First-principles data

When Sc/P co-doped tetragonal HfO2 (P42/nmc) with 6.25% Sc and 6.25% P on the cation sites (σ = 0, single SQS configuration, Hf28Sc2P2O64) is calculated with r2SCAN+rVV10 (remark: the tetragonal cell is distorted, and is tetragonal only on average), the average Bader charge per Sc atom is 2.14 e, the average Bader charge per Hf atom is 2.74 e, the average Bader charge per P atom is 3.87 e and the average Bader charge per O atom is -1.39 e. We ran r2SCAN+rVV10 on antipolar Pbca ZrO2 co-doped with 3.12% Sc on the cation sublattice and 1.56% Cl on the anion sublattice (σ = 0, single SQS configuration, Zr31ScO63Cl) and found that its average Bader charge per Sc atom is 2.07 e, its average Bader charge per Zr atom is 2.69 e, its average Bader charge per O atom is -1.34 e and its average Bader charge per Cl atom is -0.69 e.